Simulation summary

Task: estimate the HSE06 on r2SCAN geometries result for an O atom (bonded to 3 In and 1 Zn; 2.93 Å from the defect) at interstitial H (charge -1; as a hydroxyl; nearest metals Zn at 2.6 Å, Ga at 2.7 Å, In at 2.7 Å, Zn at 2.8 Å and Ga at 2.8 Å) in non-crystalline InGaZnO₄ (remark: such values missed their lab check; a learned potential made the glass; metals trap two of the electrons, and in HSE06 such forms are almost never as stable as charge +1).
Answer: ¹⁷O NMR quadrupolar coupling parameter C_Q 1.67 MHz